- ordered Si<sub>0.5</sub>Sn<sub>0.5</sub> (R3m, #160), -1% biaxial strain in the (0001) plane: GFN1-xTB (tight binding) volume 26.8 Å3/atom